At the rSCAN level, Ga2Pt3 (P-3m1) shows a mean density of states in a window of roughly ±0.2 eV centred on EF of 0.413 states/eV per atom. According to r²SCAN+D3(BJ), GaNaSSe (P3m1) has a mean density of states in a window of roughly ±0.2 eV centred on EF of 1.116 states/eV per atom and an average Fermi velocity of 2.133 10⁵ m/s. At the DFT (PBEsol) level, Pd4MgSr2Sb3 (P-4m2) (+2.4% isotropic strain within the (100) plane) shows a mean density of states in a window of roughly ±0.2 eV centred on EF of 0.431 states/eV per atom and an average in-plane stress (tensile positive) of 3.273 GPa. According to DFT (r2SCAN), SnNb7 (I4/mmm) (+2.4% (110) biaxial strain, out-of-plane dimension fixed) has a mean density of states in a window of roughly ±0.2 eV centred on EF of 1.183 states/eV per atom, a ΔE vs. the undeformed cell of 23.07 meV per atom and an average in-plane stress (tensile positive) of 7.882 GPa. According to DFT (r2SCAN), Fe3Pd3Mn2 (Pmmm) (+0.8% biaxial strain in the (001) plane) (remark: not the ground state) has a mean density of states in a window of roughly ±0.2 eV centred on EF of 0.572 states/eV per atom, a spin polarization P close to the Fermi level of -56.06 %, a largest on-site spin moment of 3.977 μB, a ΔE vs. the undeformed cell of 1.090 meV per atom and an average in-plane stress (tensile positive) of 1.598 GPa. At the DFT (LDA) level, SnPt5Sb (P4/mmm) (pressure: 3 GPa) shows a mean density of states in a window of roughly ±0.2 eV centred on EF of 0.437 states/eV per atom. At the DFT (PBEsol) level, GaMn3Zr2 (R-3m) (pressure: 5 GPa) shows a mean density of states in a window of roughly ±0.2 eV centred on EF of 1.000 states/eV per atom. According to optPBE-vdW, NiCo2Ru (Cm) has a mean density of states in a window of roughly ±0.2 eV centred on EF of 1.484 states/eV per atom, an average Fermi velocity of 2.417 10⁵ m/s, a spin polarization P close to the Fermi level of -7.42 % and a largest on-site spin moment of 1.209 μB. At the SCAN+rVV10 level, PtTi8 (I4/mmm) shows a mean density of states in a window of roughly ±0.2 eV centred on EF of 1.683 states/eV per atom. At the DFT (PBEsol) level, Cd7Pt (Fm-3m) shows a mean density of states in a window of roughly ±0.2 eV centred on EF of 0.283 states/eV per atom. According to mTASK, Nd2MnReGe2 (P-4m2) (remark: doubtful) has a mean density of states in a window of roughly ±0.2 eV centred on EF of 0.740 states/eV per atom, a spin polarization P close to the Fermi level of 41.89 % and a largest on-site spin moment of 3.891 μB. At the rev-vdW-DF2 level, VSb2S6 (R3) shows a mean density of states in a window of roughly ±0.2 eV centred on EF of 0.388 states/eV per atom. According to DFT (PBEsol), FeCrV2 (Fm-3m) (sheared by +3% between the [110] and [001] axes) has a mean density of states in a window of roughly ±0.2 eV centred on EF of 0.490 states/eV per atom, an average Fermi velocity of 2.744 10⁵ m/s, a ΔE vs. the undeformed cell of 2.618 meV per atom and a σ_shear of 2.443 GPa. At the DFT (r2SCAN) level, NbPt2 (Fd-3m) shows a mean density of states in a window of roughly ±0.2 eV centred on EF of 1.147 states/eV per atom, a Voigt–Reuss–Hill shear modulus of 121.2 GPa, an isotropic Young's modulus in the Voigt–Reuss–Hill (VRH) scheme of 314.9 GPa, an elastic tensor component C12 of 203.7 GPa, an elastic tensor component C44 of 153.7 GPa and a vt (polycrystal) of 2.737 km/s. At the DFT (r2SCAN) level, Ni3Pt3Co2 (Pm) shows a mean density of states in a window of roughly ±0.2 eV centred on EF of 0.825 states/eV per atom, a spin polarization P close to the Fermi level of -70.18 % and a largest on-site spin moment of 2.127 μB. At the DFT (PBEsol) level, PbCo2Mn (Fm-3m) (with the lattice vectors of MnCo2Sn) shows a mean density of states in a window of roughly ±0.2 eV centred on EF of 0.335 states/eV per atom, an average Fermi velocity of 5.514 10⁵ m/s, a spin polarization P close to the Fermi level of 73.10 % and a largest on-site spin moment of 3.052 μB. At the DFT (LDA) level, Sm2ZnSi (P4/mmm) (remark: doubtful) shows a mean density of states in a window of roughly ±0.2 eV centred on EF of 5.457 states/eV per atom. At the AM05 level, ZrRuCoGa (F-43m) shows a mean density of states in a window of roughly ±0.2 eV centred on EF of 0.150 states/eV per atom. At the r²SCAN+SOC level, Ir3Co (Pm-3m) shows a mean density of states in a window of roughly ±0.2 eV centred on EF of 1.324 states/eV per atom. According to DFT (PBEsol), LiS8 (Cm) (at 4.5 GPa) has a mean density of states in a window of roughly ±0.2 eV centred on EF of 0.186 states/eV per atom. According to DFT (r2SCAN), YSc2InN (P4/mmm) (-1.5% biaxial strain in the (100) plane) has a mean density of states in a window of roughly ±0.2 eV centred on EF of 0.459 states/eV per atom, a ΔE vs. the undeformed cell of 6.632 meV per atom and an average in-plane stress (tensile positive) of -3.638 GPa. At the optPBE-vdW level, Fe2CoMn3 (P2/m) (remark: not the ground state; doubtful) shows a mean density of states in a window of roughly ±0.2 eV centred on EF of 1.576 states/eV per atom. At the SOGGA level, SnCd3S3Se (P4/mmm) (with the lattice vectors of Cd3ZnS3Se) shows a mean density of states in a window of roughly ±0.2 eV centred on EF of 0.161 states/eV per atom. According to SCAN, PdZr6Se2 (P-62m) has a mean density of states in a window of roughly ±0.2 eV centred on EF of 0.498 states/eV per atom. According to DFT (PBEsol), Ir3FeNb2 (Cmmm) has a mean density of states in a window of roughly ±0.2 eV centred on EF of 0.546 states/eV per atom, a spin polarization P close to the Fermi level of -6.47 %, a Voigt–Reuss–Hill shear modulus of 147.1 GPa, an isotropic Young's modulus in the Voigt–Reuss–Hill (VRH) scheme of 378.8 GPa, a largest on-site spin moment of 0.314 μB and a Poisson's ratio νH in the Hill approximation of 0.288. According to TM, Al5Ir2Co2Rh (P4/mmm) has a mean density of states in a window of roughly ±0.2 eV centred on EF of 0.190 states/eV per atom, a spin polarization P close to the Fermi level of 37.60 % and a largest on-site spin moment of 0.478 μB. At the DFT (LDA) level, Ti5Al (P-62m) shows a mean density of states in a window of roughly ±0.2 eV centred on EF of 0.928 states/eV per atom. According to DFT (PBEsol), NiCo2Ge2 (P4/mbm) (at 10 GPa) has a mean density of states in a window of roughly ±0.2 eV centred on EF of 0.652 states/eV per atom. According to DFT (LDA), PbV2 (I4/mmm) (with the lattice vectors of V2Sn) has a mean density of states in a window of roughly ±0.2 eV centred on EF of 0.687 states/eV per atom and an average Fermi velocity of 2.897 10⁵ m/s. At the DFT (LDA) level, AlInTe3 (Pm-3m) (remark: doubtful) shows a mean density of states in a window of roughly ±0.2 eV centred on EF of 0.570 states/eV per atom. According to DFT (PBEsol), GaInNb4C2 (P-6m2) (-2.4% isotropic strain within the (0001) plane) has a mean density of states in a window of roughly ±0.2 eV centred on EF of 0.422 states/eV per atom, a ΔE vs. the undeformed cell of 17.53 meV per atom and an average in-plane stress (tensile positive) of -8.052 GPa. At the DFT (r2SCAN) level, Cu2IrCoHf2Sc2 (P-4m2) (+3% isotropic strain within the (100) plane) shows a mean density of states in a window of roughly ±0.2 eV centred on EF of 0.689 states/eV per atom, a ΔE vs. the undeformed cell of 18.84 meV per atom and an average in-plane stress (tensile positive) of 5.846 GPa.